Computed values

Task: estimate the optB88-vdW//rev-vdW-DF2 result for the reaction 1/2 [RhCl(CO)2]2(g) + 1/2 H2(g) → Rh(s) + 2 CO(g) + HCl(g) (remark: this method missed its lab check, putting depositions too far uphill).
Answer: reaction free energy ΔG(T = 200 °C, pi = 1 bar for each gas) 0.22 eV, reaction free energy ΔG(T = 300 °C, pi = 1 bar for each gas) -0.06 eV and reaction free energy ΔG(T = 400 °C, pi = 1 bar for each gas) -0.33 eV

Q: What does optB88-vdW//rev-vdW-DF2 give for the reaction Mo(PF3)6(g) + 2/3 Si3H8(g) → MoSi2(s) + 6 PF3(g) + 8/3 H2(g) (remark: this method missed its lab check, putting depositions too far uphill)?
A: The reaction free energy ΔG(T = 200 °C, pi = 1 bar for each gas) is -3.73 eV, the reaction free energy ΔG(T = 300 °C, pi = 1 bar for each gas) is -4.73 eV and the reaction free energy ΔG(T = 400 °C, pi = 1 bar for each gas) is -5.73 eV.